Calculated properties

The (010) facet of PdNiGaAs (palladium nickel gallium arsenide) (Pmn21) (film thickness 5.6 Å) was studied in DFT-LDA, where its work function equals 5.16 eV. Experimentally, the (001) surface of Mo (Im-3m) has a work function of 4.4 eV (single crystal, (001) face). Within SCAN, a Mo(001) slab (Im-3m) (film thickness 11.0 Å) is found to have a work function of 3.86 eV. A thin (110)-oriented layer of LuSe (lutetium selenide) (thickness: approx. 10 Å) was studied in DFT (PBEsol), where its work function equals 3.38 eV. Within rev-vdW-DF2, the (010) surface of ZrTiNb2N4 (C2/m) (7.8 Å film) is found to have a work function of 3.72 eV. Within DFT (PBEsol), a thin (11-20)-oriented layer of Bi (thickness ~14 Å, As replacing the outermost Bi atoms) is found to have a work function of 4.48 eV. a CsCl-type RhIn(110) slab (film thickness 11.3 Å) was studied in DFT (PBEsol), where its work function equals 4.73 eV. The (001) facet of FeMoSi2 (iron molybdenum silicide) (P21) (film thickness 14.0 Å) was studied in DFT (PBEsol), where its work function equals 3.93 eV. Within DFT-LDA, the (11-20) facet of HfTaN2 (hafnium tantalum nitride) (P-6m2) (film thickness 7.5 Å) is found to have a work function of 4.36 eV. Measurements on TaC (Fm-3m) find a work function of 3.93 eV (298 K). a rock-salt TaC(110) slab (Fm-3m) (film thickness 11.1 Å) was studied in DFT (PBE), where its work function equals 4.08 eV. a marcasite-type RuP2(100) slab (Pnnm) (film thickness 10.2 Å) was studied in DFT (PBE), where its work function equals 4.94 eV. Within BLYP, the (010) facet of TiVO4 (titanium vanadium oxide) (Cmmm) (film thickness 13.0 Å) is found to have a work function of 5.02 eV. Within r2SCAN meta-GGA, a half-Heusler TaFeSb(110) slab (F-43m) (film thickness 10.4 Å) is found to have a work function of 4.14 eV.